transition-state theory on optB88-vdW//r2SCAN+rVV10 gives tricarbonyl(cycloheptatriene)molybdenum adsorbed on a full inhibitor layer of acetic acid (bound by AcOH + OH* → C2H3O2* + H2O; 3.4 per nm²), less one molecule per cell, on amorphous SiO₂ with 4.1 OH/nm² (in-plane cell area 1.45 nm², pressure of the gas 10 Pa) (remark: not checked against measurements; one patch of a glass that a learned potential made; the slab has a lower form; with estimated vibrations) a log10 of the equilibrium fractional coverage of the molecular (non-dissociated) precursor state at 250 °C, ignoring its reactions of -5.2.